Relaxed structures from a DFT study of interstitial O near the interface of SiO2 on the polar faces of Al0.25Ga0.75N

They can include metastable forms and reference structures, such as a clean host or a free molecule. Learned potentials proposed many of the starting structures, and made any amorphous part.

A periodic cell (Al40Ga118H12N150O147Si66, charge -2), relaxed in HSE06:
533
Lattice="11.0371 11.4701 0 -11.9201 11.4701 0 0.8757 -0.6175 24.9292" pbc="T T T"
N -2.989 7.175 0.494
N 2.32 8.847 0.466
N -3.395 18.672 0.506
N 1.85 20.3 0.458
N -6.855 11.053 0.593
N 4.633 11.063 0.614
N -2.048 4.171 0.711
N 0.187 6.439 0.71
N -6.062 7.927 0.691
N 5.422 7.928 0.674
N -2.503 15.618 0.696
N 2.855 17.18 0.735
N -0.282 17.906 0.728
N -3.695 10.315 0.848
N 5.81 16.364 0.758
N 1.031 3.371 0.874
N -0.712 9.559 0.852
N 7.786 10.325 0.873
N -10.049 11.869 0.891
N 1.449 11.881 0.871
N -1.546 12.602 0.944
N -4.686 13.358 0.856
N 6.794 13.382 0.894
N -7.776 14.156 0.938
N 0.606 14.854 0.862
N -1.163 21.043 0.871
N -1.111 1.138 0.954
N 3.701 14.159 0.964
Ga -1.171 7.697 1.219
Ga -7.388 9.297 1.226
Ga 4.11 9.274 1.245
Ga -3.434 5.408 1.266
Al 4.971 6.075 1.26
Ga -4.258 8.508 1.31
Ga 7.2 8.494 1.336
Al -10.426 10.059 1.311
Al 1.069 10.062 1.296
Ga -8.172 12.326 1.322
Ga 3.311 12.309 1.332
Ga 1.478 18.495 1.283
Ga -1.617 19.195 1.264
Ga -2.456 2.408 1.431
Ga -0.287 4.704 1.376
Ga 1.893 7.07 1.377
Al -1.989 10.848 1.441
Ga -5.127 11.554 1.358
Ga 6.358 11.558 1.377
Ga -2.916 13.867 1.432
Ga 2.355 15.434 1.443
Ga -0.758 16.153 1.36
Ga -3.792 16.913 1.361
Al 4.582 17.64 1.385
Al 0.592 1.649 1.492
Ga 2.791 3.956 1.472
N 3.185 5.767 1.507
Al 9.485 10.859 1.467
Al 0.156 13.117 1.468
Ga -6 14.628 1.506
Ga 5.474 14.641 1.513
N -5.542 16.413 1.504
N -1.229 7.727 3.206
N -7.368 9.217 3.225
N 4.105 9.259 3.243
N 1.099 10.023 3.215
N -1.61 19.218 3.238
N 0.671 21.45 3.222
N 0.616 1.627 3.349
N -0.304 4.696 3.317
N -3.441 5.45 3.253
N -4.324 8.481 3.257
N 7.182 8.508 3.279
N -2.031 10.794 3.314
N 9.451 10.802 3.336
N -5.134 11.539 3.305
N 6.339 11.573 3.325
N -8.193 12.294 3.292
N 3.291 12.34 3.302
N 0.192 13.124 3.33
N -0.707 16.157 3.301
N -3.707 16.971 3.343
N 4.571 17.687 3.285
N 1.542 18.483 3.268
N 2.793 3.891 3.434
N 5.035 6.314 3.377
N 1.849 7.133 3.378
N -2.932 13.878 3.371
N 8.538 13.883 3.372
N -6.022 14.581 3.449
N 5.476 14.682 3.425
N 2.385 15.47 3.374
Al 3.253 5.779 3.593
Al -5.57 16.467 3.605
Ga -2.076 4.217 3.938
Ga 0.136 6.5 3.92
Ga -2.969 7.227 3.893
Al -6.053 7.988 3.866
Al 5.43 7.998 3.891
Al 2.379 8.802 3.928
Ga -0.689 9.498 3.856
Ga -3.813 10.268 3.914
Ga 7.665 10.28 3.93
Ga -6.897 11.017 3.917
Ga 4.578 11.028 3.93
Ga -9.961 11.799 3.886
Ga 1.512 11.814 3.886
Ga -1.591 12.594 3.931
Ga 9.884 12.595 3.949
Al 5.886 16.449 3.928
Al 2.828 17.222 3.916
Ga -0.27 17.955 3.886
Ga -3.375 18.728 3.942
Al 1.95 20.228 3.892
Ga -1.123 20.984 3.88
Ga 1.038 3.424 3.978
Ga -4.707 13.334 3.984
Ga 6.776 13.351 3.981
Ga -7.789 14.102 3.98
Ga 3.693 14.13 3.958
Ga 0.609 14.908 3.957
Ga -2.48 15.678 3.974
N 3.216 5.758 5.748
N -5.562 16.432 5.731
N -6.059 8.025 5.78
N 5.433 8.069 5.806
N -0.7 9.514 5.812
N -9.974 11.81 5.836
N 1.503 11.824 5.835
N 5.888 16.448 5.825
N 2.799 17.229 5.821
N 1.97 20.209 5.821
N -1.135 20.99 5.83
N 0.98 3.439 5.908
N -2.04 4.218 5.887
N 0.163 6.453 5.89
N -2.957 7.25 5.851
N 2.414 8.775 5.851
N -3.848 10.304 5.876
N 7.632 10.324 5.891
N -6.871 11.003 5.888
N 4.606 11.028 5.9
N -1.588 12.579 5.87
N 9.88 12.586 5.885
N -4.705 13.295 5.922
N 6.756 13.319 5.918
N -7.797 14.105 5.925
N 3.682 14.127 5.899
N 0.569 14.918 5.89
N -2.448 15.673 5.913
N -0.245 17.925 5.865
N -3.38 18.744 5.889
Ga 5.011 6.221 6.341
Ga 2.794 3.991 6.4
Al 1.948 6.975 6.371
Al -7.328 9.256 6.447
Ga -2.041 10.781 6.442
Ga -6.003 14.688 6.432
Al 1.493 18.454 6.426
Ga 0.625 1.626 6.477
Al -0.295 4.697 6.465
Ga -3.394 5.469 6.518
Ga -1.176 7.748 6.464
Ga -4.3 8.509 6.493
Ga 7.177 8.516 6.509
Al 4.156 9.266 6.461
Ga 1.058 10.042 6.457
Ga 9.436 10.785 6.456
Al -5.147 11.557 6.482
Al 6.331 11.565 6.488
Ga -8.211 12.313 6.482
Ga 3.264 12.317 6.483
Ga 0.181 13.098 6.473
Ga -2.929 13.865 6.461
Ga 8.547 13.872 6.464
Ga 5.463 14.663 6.493
Ga 2.349 15.432 6.46
Al -0.723 16.169 6.469
Ga -3.859 16.931 6.469
Ga 4.576 17.722 6.5
Ga -1.607 19.22 6.473
Ga 0.623 21.508 6.457
N 1.932 6.968 8.312
N 1.498 18.431 8.334
N 0.654 1.575 8.425
N 2.812 3.922 8.366
N -0.298 4.666 8.35
N 5.074 6.249 8.446
N -1.205 7.776 8.412
N -7.292 9.228 8.364
N 4.186 9.244 8.374
N -10.405 10.094 8.426
N 1.063 10.102 8.424
N -2.037 10.769 8.384
N 9.445 10.771 8.396
N -5.155 11.573 8.382
N 6.325 11.585 8.388
N -8.243 12.346 8.441
N 3.234 12.36 8.444
N 0.212 13.053 8.42
N -2.933 13.853 8.383
N 8.54 13.858 8.385
N -6.041 14.702 8.421
N 2.377 15.392 8.398
N -0.721 16.14 8.353
N -1.629 19.244 8.42
N -3.441 5.447 8.474
N -6.411 6.247 8.498
N -4.341 8.482 8.463
N 7.145 8.491 8.476
N 5.429 14.702 8.45
N -3.874 16.918 8.452
Ga 0.126 6.466 8.913
Ga 2.387 8.764 8.883
Al 3.681 14.149 8.941
Al -7.793 14.156 8.896
Ga -0.317 17.934 8.94
Ga 1.949 20.234 8.904
Ga 1.05 3.396 9.016
Ga -2.058 4.168 9.019
Ga 3.302 5.687 8.967
Ga -3.817 10.284 8.992
Ga 7.662 10.285 9.001
Ga -6.911 11.04 9.014
Ga 4.569 11.042 9.021
Al -9.959 11.841 9.039
Al 1.514 11.842 9.037
Ga -1.607 12.574 8.965
Ga 9.876 12.576 8.969
Ga -4.713 13.388 8.998
Ga 6.772 13.383 9.022
Ga 0.598 14.862 9.037
Ga -2.505 15.642 9
Ga 2.845 17.155 9.028
Ga -2.961 7.242 9.102
Al -6.049 8.008 9.146
Al 5.427 7.993 9.115
Ga -0.7 9.539 9.066
Al -5.6 16.432 9.088
Al 5.885 16.424 9.135
Ga -3.403 18.705 9.089
Ga -1.138 21.009 9.07
N -7.827 14.194 10.745
N 0.161 6.489 10.847
N 2.364 8.693 10.828
N 3.648 14.194 10.781
N 1.924 20.16 10.841
N -2.043 4.107 10.932
N -3.782 10.29 10.914
N 7.696 10.296 10.921
N -1.616 12.585 10.872
N 9.861 12.59 10.875
N -2.482 15.576 10.918
N -0.278 17.958 10.867
N 0.998 3.31 10.971
N 3.217 5.723 10.976
N -2.941 7.242 11.045
N -6.944 11.019 11.008
N 4.534 11.023 11.016
N -9.929 11.857 10.995
N 1.545 11.854 10.992
N -4.662 13.383 10.958
N 6.815 13.386 10.973
N 0.556 14.778 10.985
N 2.769 17.193 11.015
N -3.38 18.712 11.039
Al 1.89 6.95 11.105
N -6.13 8.076 11.142
N 5.348 8.077 11.127
N -0.65 9.576 11.069
N -5.602 16.404 11.076
N 5.876 16.401 11.098
N -1.091 21.049 11.073
Al 1.442 18.425 11.154
Al 0.552 1.545 11.545
Ga -0.27 4.676 11.503
Ga -10.303 10.048 11.539
Ga 1.178 10.039 11.541
Ga -2.042 10.829 11.516
Ga 9.436 10.833 11.519
Ga -5.125 11.587 11.504
Ga 6.354 11.585 11.516
Ga -8.117 12.471 11.456
Ga 3.351 12.459 11.461
Al 0.107 13.008 11.548
Al -2.898 13.84 11.533
Al 8.583 13.84 11.545
Ga -6.097 14.557 11.539
Ga -0.722 16.142 11.512
Ga 2.762 3.899 11.61
Al -7.532 9.333 11.645
Al 3.947 9.324 11.632
Ga 5.383 14.551 11.576
Ga 2.31 15.362 11.648
Ga -3.761 16.875 11.642
Ga -3.314 5.407 11.657
Ga -1.135 7.733 11.723
Ga -4.254 8.542 11.676
Ga 7.218 8.539 11.665
Ga -1.588 19.206 11.729
Ga 4.973 6.216 11.766
Ga 4.537 17.685 11.793
O -6.846 13.469 13.014
O 4.651 13.484 13.042
H 2.825 3.793 13.137
O -8.774 9.701 13.103
O 2.689 9.704 13.101
O 0.232 0.956 13.164
O -0.112 5.141 13.246
H -0.938 7.846 13.244
O -0.208 12.424 13.166
O -2.607 13.607 13.228
O 8.867 13.603 13.239
H 2.366 15.26 13.172
H -1.377 19.318 13.249
O -4.989 11.4 13.277
O 6.496 11.409 13.288
O -0.547 16.607 13.254
O -2.802 5.259 13.382
O -3.954 8.922 13.446
O 7.522 8.922 13.438
O -3.234 16.716 13.366
O 4.969 6.076 13.605
O 4.545 17.51 13.625
O -2.401 11.046 13.726
O 9.081 11.042 13.731
Si -1.626 12.554 13.935
Si 9.853 12.552 13.939
Si -3.982 10.416 14.023
Si 7.498 10.411 14.024
Si -1.408 5.236 14.177
Si -1.85 16.7 14.178
Si -6.724 13.738 14.622
Si 4.772 13.749 14.648
O 3.276 7.703 14.693
Si -8.474 9.252 14.677
Si 3 9.279 14.684
O 2.847 19.147 14.662
O -5.552 14.876 14.78
O 5.938 14.894 14.802
O -7.105 10.037 14.942
O 4.371 10.072 14.921
Si 4.143 6.355 14.954
Si 3.713 17.807 14.968
O -8.195 14.175 15.138
O -1.324 4.003 15.216
O 3.002 5.221 15.211
O -1.393 6.545 15.171
O 3.294 14.17 15.161
O -1.757 15.471 15.22
O 2.569 16.68 15.243
O -1.849 18.009 15.17
O -0.85 1.459 15.474
O -4.561 10.479 15.545
O 6.916 10.468 15.547
O -6.322 12.48 15.542
O -1.292 12.928 15.472
O 5.187 12.495 15.564
O 1.152 3.234 15.655
O 0.717 14.697 15.693
Si 2.684 3.748 15.796
O -9.633 9.502 15.78
O 1.868 9.562 15.81
Si -6.104 10.917 15.849
Si 5.377 10.923 15.85
Si 2.251 15.205 15.826
O -3.725 5.576 15.915
O -4.181 17.029 15.893
Si -0.409 2.951 15.99
Si -0.852 14.415 16
Si -4.809 15.519 16.073
Si 6.689 15.532 16.092
O -6.418 6.544 16.339
O 5.054 6.54 16.325
Si -2.528 6.654 16.294
Si -2.995 18.111 16.284
O -2.842 8.248 16.536
O 8.597 8.233 16.517
O -1.036 21.071 16.63
O -0.568 9.65 16.658
O -3.785 14.457 16.733
O 7.709 14.467 16.75
Si 0.494 20.804 17.125
Si 0.965 9.403 17.163
O -5.992 15.708 17.166
O 5.505 15.718 17.187
Si 9.437 9.359 17.34
O 4.903 10.575 17.348
O 2.948 3.803 17.366
Si -2.013 9.381 17.362
O -6.561 10.573 17.352
O 2.533 15.256 17.395
O -0.838 3.053 17.561
O -2.891 10.72 17.64
O 8.597 10.722 17.622
O -1.3 14.507 17.567
Si 5.583 5.737 17.665
O -2.004 6.163 17.745
Si 5.158 17.218 17.68
O -2.473 17.625 17.738
O 1.089 7.955 17.926
O 0.605 19.353 17.884
Si -2.386 2.954 18.076
Si -2.854 14.416 18.068
O -10.067 10.473 18.188
O 1.423 10.557 18.226
O -4.55 6.263 18.507
O 6.91 6.258 18.488
Si 3.112 4.606 18.735
O 4.373 5.621 18.715
O 3.948 17.101 18.734
Si 2.691 16.074 18.755
O -2.092 20.341 18.835
Si -3.035 5.765 18.929
O -1.605 8.909 18.858
Si -6.555 11.014 18.904
Si 4.935 11.025 18.899
O -3.045 13.04 18.868
O 8.477 13.041 18.869
Si -3.504 17.225 18.923
O 1.821 5.551 18.976
Si -3.46 11.494 18.969
Si 8.031 11.501 18.95
O 1.388 17 18.987
O -2.875 4.152 19.069
O -7.449 12.36 19.081
O 4.039 12.365 19.102
O -3.344 15.612 19.059
O -5.031 11.399 19.197
O 6.457 11.44 19.155
Si 1.394 7.079 19.287
Si 0.919 18.52 19.268
Si -10.277 11.066 19.692
O 2.021 1.158 19.8
O 3.346 3.405 19.777
O -7.056 9.733 19.783
O 4.46 9.745 19.789
Si 1.245 11.098 19.759
O 2.952 14.896 19.814
O 2.63 7.812 20.022
O 1.665 12.644 19.976
Si -8.423 13.289 20.006
O 2.129 19.301 19.994
O 11.156 10.831 20.118
Si 3.15 13.319 20.083
Si -1.522 9.838 20.192
Si 9.922 9.806 20.164
O -0.286 10.866 20.179
O -2.555 6.488 20.281
O 0.108 6.909 20.275
O -2.818 10.78 20.272
O 8.633 10.756 20.256
O -3.02 17.932 20.285
O -0.362 18.338 20.26
Si -8.244 9.118 20.711
Si 3.288 9.112 20.725
O -9.361 10.288 20.769
O 2.147 10.255 20.791
Si -1.284 7.123 21.067
Si -1.747 18.572 21.059
O -1.434 8.716 21.327
O -1.884 20.167 21.304
O -7.82 13.211 21.485
O 3.923 13.358 21.492
O 5.527 4.503 22.002
O -6.144 11.193 22.074
O 5.39 11.237 22.114
O -7.885 8.668 22.232
O 3.678 8.699 22.243
Si -6.803 12.569 22.534
O -1.388 6.456 22.561
Si 4.824 12.642 22.607
O -1.828 17.932 22.568
Ga -5.071 15.272 23.129
Si 4.593 5.007 23.227
O 1.702 7.223 23.232
O -5.358 8.628 23.162
O 6.2 8.665 23.179
O -5.698 13.525 23.197
O 4.926 15.686 23.249
O 0.113 4.297 23.337
O -0.537 15.784 23.292
O 1.12 18.745 23.256
O -1.231 1.975 23.383
O -2.638 4.163 23.428
O 3.045 4.614 23.369
O -4.094 6.249 23.401
O 4.727 6.631 23.444
O -1.709 13.386 23.38
O 6.008 13.447 23.373
O 2.306 16.151 23.375
O -4.461 17.779 23.391
O 1.553 0.866 23.52
Ga -5.478 10.369 23.535
O 1.111 12.31 23.508
O -3.275 15.464 23.465
O -2.758 8.315 23.576
Si 2.77 8.354 23.575
O 8.793 8.377 23.577
O -1.155 10.35 23.635
Ga 6.038 10.389 23.565
O 10.343 10.388 23.642
O -3.73 10.885 23.564
O 7.778 10.945 23.617
O 4.216 18.083 23.555
Si 2.239 19.832 23.566
Ga 1.45 5.476 23.73
Si -2.528 6.724 23.684
O -9.513 9.833 23.695
O 2.035 9.832 23.683
O -7.801 12.031 23.746
O 3.691 12.124 23.727
Ga 6.609 15.223 23.741
Ga 0.726 17.01 23.708
Si -2.932 18.271 23.711
Si -1.195 3.511 23.827
Si -5.342 7.232 23.848
Si 6.182 7.253 23.844
Si -1.783 14.923 23.823
Ga -0.195 0.625 23.911
Ga -0.639 12.062 23.901
Si 3.758 16.544 23.866
Si -2.622 9.843 24.01
Si 8.879 9.891 24.043
Si 2.29 11.39 24.043
Si -9.23 11.379 24.07
O 5.624 4.517 24.445
H 1.944 2.723 24.783
H 0.118 9.048 24.763
H -3.814 12.733 24.764
H 7.636 12.728 24.8
H 1.514 14.218 24.769
H -0.342 20.531 24.783
H -6.806 13.624 24.859
H 4.671 13.582 24.882
